Simulation summary

Crystal & Symmetry & System & Functional & Remark & Result \\
\hline
iron cobalt boride Fe$_5$Co$_3$B$_4$ & No. 8 & neutral B vacancy (VB) (next to 2 B, 1 Co and 7 Fe), 36-atom cell, from the pure elements & HSE06 & doubtful: it includes the strain energy of another functional's geometry & energy of formation 0.78 eV \\
Ti-Cu-Al compound TiCu$_2$Al & No. 194 & (10$\bar{1}$0) face, 3.5 Å film & LDA & - & computed electronic band gap 0.00 eV \\
CsPbI3 & Cmcm & (110) surface, 9.0 Å film & HSE06 & - & surface formation energy 0.11 J m-2 \\
Mg$_7$CdGe$_4$O$_{16}$ & No. 10 & far pair & PBE0+SOC & doubtful: it includes the strain energy of another functional's geometry & E$_{int}$ of the pair (< 0 for attraction) 0.052 eV \\
CaGa2O4 & Fd-3m & neutral Ca vacancy, 28-atom cell & DD-RSH-CAM & - & computed gap between the highest occupied and lowest unoccupied levels 3.431 eV; total spin magnetic moment of the cell 2 Bohr magnetons; maximum spin magnetic moment on a single atom 0.538 Bohr magnetons \\
AgNCO & P21/m & Pd substituting for Ag, 1 in 8 & TM & - & total spin magnetic moment of the cell 1 Bohr magnetons; maximum spin magnetic moment on a single atom 0.658 Bohr magnetons \\
K$_2$SBr$_6$ & No. 225 & - & TPSS & doubtful & m$_h$* (harmonic average over directions) 1.122 mₑ \\
La-In compound La$_5$In$_3$ & No. 140 & (100) face, 12.7 Å film & PBEsol & - & density of states within about 0.2 eV of the Fermi energy 1.242 states/eV per atom \\
tantalum germanide TaGe$_2$ & No. 153 & Ni dopant on a Ge site (NiGe), 1 in 18 & PBEsol & doubtful: the average over energy may be far from the value at the Fermi level itself, and can even change the other way & density of states within about 0.4 eV of the Fermi energy 0.341 states/eV per atom \\
lithium oxide LiO & No. 62 & (001) face, 12.3 Å film & MACE-MPA-0 (machine-learned potential) & - & surface formation energy 0.81 J m-2 \\
HfMoO4 & Cmmm & - & PBEsol+DMFT & - & largest persistent d-electron local moment in the paramagnet 1.799 Bohr magnetons; maximum equal-time d-shell moment 2.166 Bohr magnetons \\
USiS & No. 129 & - & PBEsol & - & net magnetization 0.55 μB per atom \\
Al$_2$GeO$_5$ (001) & No. 63 & 14.2 Å film & vdW-DF3-opt2 & doubtful: it includes the strain energy of another functional's geometry & surface formation energy 1.74 J m-2 \\
Ca$_2$Zn$_4$GeSi$_3$ & No. 115 & neutral Zn vacancy (VZn) (site 1 of 3), 30-atom cell & MS-PBEl & - & density of states within about 0.4 eV of the Fermi energy 0.236 states/eV per atom \\
lithium calcium arsenide LiCaAs & No. 129 & (100) face, 10.5 Å film & HISS & - & computed lowest direct bandgap 1.527 eV \\
BeTl$_2$SiTe$_4$ & - & (100)-oriented film, about 8 Å thick (on the ordered crystal's own axes), with S for the outermost Te & HISS & - & conduction band minimum below the vacuum level 5.04 eV \\
La-Ru-Sn compound La$_5$Ru$_2$Sn & No. 69 & - & r2SCAN & - & density of states within about 0.4 eV of the Fermi energy 0.838 states/eV per atom \\
TiMo$_4$S$_8$Se$_2$ & - & neutral S vacancy (VS) (site 2 of 8) in a sheet, 30-atom cell, from the pure elements & PET-MAD-S 1.6 (machine-learned potential) & - & energy of formation 2.92 eV \\
Rh-Co compound RhCo & No. 164 & - & r2SCAN & doubtful & mean atomic volume 12.5 A^3/atom \\
potassium silver vanadium chloride K$_2$AgVCl$_6$ & No. 164 & (10$\bar{1}$0) face, 5.9 Å film & PBEsol & - & density of states within about 0.2 eV of the Fermi energy 0.738 states/eV per atom; spin polarisation near the Fermi level 100 %; maximum spin magnetic moment on a single atom 1.803 Bohr magnetons \\
Ba-Pd-Sn compound BaPdSn & No. 198 & (001) face, 10.6 Å film & HSE06 & doubtful: it includes the strain energy of another functional's geometry & surface formation energy 0.74 J m-2 \\
Zr-Ni-Zn-Al compound Zr$_2$Ni$_4$ZnAl & No. 164 & (10$\bar{1}$0) face, 3.5 Å film & HISS & - & computed electronic band gap 0.00 eV \\
In$_5$P$_4$As (11$\bar{2}$0) & No. 166 & 3.9 Å film & HSE06 & doubtful & computed lowest direct bandgap 0.339 eV \\
Ba2IrNiZn6 & R-3m & - & r²SCAN+rVV10 & - & computed electronic band gap 0.00 eV \\